First-principles data

According to r²SCAN+rVV10, polar orthorhombic (Pca21) ZrO2 with Ti on 12.5% of the cation sites ((111) film at 0% biaxial strain, one quasi-random Zr28Ti4O64 cell, lowest unconstrained path found for polarization reversal in 32 formula units) has a volume per cation site at the transition state of 33.65 Å³ and a theoretical VBM–CBM gap (at the transition state) of 3.70 eV.